We ran RPBE on a Si dangling bond (backed by two Si and one O) near the interface of HfO2/SiO2 on Si(001) (0.5 Å into the Si from interface 4, the lower (001) face of Si against SiO2, total charge 0, reaction: Si-H + H2S → Si-SH + H2) (remark: one path at one site in one model; not checked against measurements) and found that its initial-state energy E$_{IS}$ referenced to the isolated neutral passivated dangling bond and H$_2$S(g) is 0.37 eV and its transition state (TS) energy with the non-interacting neutral passivated defect and H$_2$S gas molecule as the reference is 1.86 eV.